| Formula | Symmetry | Method | Remark | net magnetization [Bohr magnetons per atom] |
|---|---|---|---|---|
| Na<sub>5</sub>WSbS<sub>8</sub> | No. 82 | r²SCAN | - | 0.00 |
| Cs<sub>4</sub>AuI<sub>3</sub> | No. 123 | r²SCAN+rVV10 | - | 0.00 |
| Sr<sub>2</sub>BiI | No. 227 | r²SCAN+rVV10 | - | 0.00 |
| AgAsO<sub>3</sub> | No. 227 | r²SCAN | - | 0.00 |
| Sc<sub>3</sub>ZrP<sub>4</sub> | No. 221 | r²SCAN | - | 0.00 |
| CaY2Th2Se8 | R-3m | r²SCAN+rVV10 | - | 0.00 |
| Ca2AlPCl4 | P-3m1 | r²SCAN | - | 0.00 |
| Na<sub>2</sub>FeAlO<sub>4</sub> | No. 7 | r²SCAN+U | - | 0.00 |
| In6Zr9N13 | R3m | r²SCAN | - | 0.00 |
| GdGe17Si6O47F | P1 | r²SCAN | the magnetic order is undecided | 0.10 |
| Cr<sub>5</sub>S<sub>9</sub> | No. 166 | r²SCAN | the magnetic order is undecided | 0.66 |
| YHf6N9 | R-3 | r²SCANh | - | 0.00 |
| Ti4VN5 | C2/m | GGA-PBEsol | - | 0.00 |
| BaAl<sub>2</sub>C<sub>2</sub> | No. 164 | r²SCANh | - | 0.00 |
| NaNi<sub>34</sub>Zn<sub>23</sub>GaGe<sub>5</sub> | No. 65 | r²SCAN | - | 0.00 |
| PbAlVO<sub>5</sub> | No. 144 | r²SCAN+rVV10 | - | 0.00 |